CdRhGe3 [I4mm] | DFT-PBEsol | formation energy -0.1 eV atom⁻¹